Computed values

We ran r²SCAN+rVV10 on Zn<sub>0.53</sub>Hf<sub>0.17</sub>Sn<sub>0.16</sub>In<sub>0.14</sub>O<sub>1.4</sub> glass (remark: a learned potential made the glass) and found that its mass density is 6.956 g/cc, its elastic modulus (E) is 121.974 GPa, its average number of nearest neighbors per cation is 5.158, its average bond length d<sub>avg</sub> is 2.062 Å and its formation energy is -2.102 eV atom⁻¹.

We ran r²SCAN+rVV10 on amorphous Hf30Zr25Ti23Al22 oxide (remark: a learned potential made the glass) and found that its mass density is 5.984 g/cc, its elastic modulus (E) is 133.795 GPa, its average number of nearest neighbors per cation is 5.851, its average bond length d<sub>avg</sub> is 2.024 Å and its formation energy is -3.495 eV atom⁻¹.

When Ge<sub>0.26</sub>Si<sub>0.39</sub>Te<sub>0.35</sub> glass is calculated with r²SCAN+rVV10 (remark: a learned potential made the glass), the mass density is 4.42 g/cc.

We ran r²SCAN+rVV10 on silicon aluminum oxynitride glass (Al/(Si+Al) = 0.36, N/(N+O) = 0.42) (remark: a learned potential made the glass) and found that its mass density is 2.893 g/cc, its elastic modulus (E) is 161.935 GPa, its average number of nearest neighbors per cation is 4.100, its average bond length d<sub>avg</sub> is 1.747 Å and its formation energy is -2.155 eV atom⁻¹.

When Hf<sub>0.57</sub>Ti<sub>0.23</sub>Y<sub>0.2</sub>O<sub>1.9</sub> glass is calculated with r²SCAN+rVV10 (remark: a learned potential made the glass), the mass density is 7.506 g/cc, the elastic modulus (E) is 135.308 GPa, the average number of nearest neighbors per cation is 6.364, the average bond length d<sub>avg</sub> is 2.118 Å and the formation energy is -3.678 eV atom⁻¹.

When amorphous Si26Te74 is calculated with r²SCAN+rVV10 (remark: a learned potential made the glass), the mass density is 4.71 g/cc.

We ran r2SCAN on glassy Fe<sub>0.8</sub>Nb<sub>0.08</sub>B<sub>0.12</sub> (remark: a learned potential made the glass) and found that its mass density is 7.60 g/cc.

When Sn<sub>0.47</sub>Zn<sub>0.39</sub>In<sub>0.08</sub>Ge<sub>0.06</sub>O<sub>1.57</sub> glass is calculated with r²SCAN+rVV10 (remark: a learned potential made the glass), the mass density is 6.19 g/cc.

We ran r2SCAN on glassy W<sub>0.68</sub>Al<sub>0.14</sub>Zr<sub>0.06</sub>B<sub>0.12</sub> (remark: a learned potential made the glass) and found that its mass density is 14.693 g/cc, its average coordination number Z is 12.23, its average bond length d<sub>avg</sub> is 2.799 Å and its formation energy is 0.181 eV atom⁻¹.

We ran r²SCAN+rVV10 on Ge<sub>0.24</sub>As<sub>0.12</sub>Te<sub>0.64</sub> glass (remark: a learned potential made the glass) and found that its mass density is 5.36 g/cc.

When amorphous La49Si39Al12 oxynitride with 31% N is calculated with a learned potential, the mass density is 4.832 g/cc, the number density is 68.513 atoms/nm³ and the coordination number averaged over all cations is 5.522.

We ran r²SCAN+rVV10 on In<sub>0.11</sub>Sn<sub>0.07</sub>Te<sub>0.3</sub>Se<sub>0.52</sub> glass (remark: a learned potential made the glass) and found that its mass density is 5.31 g/cc.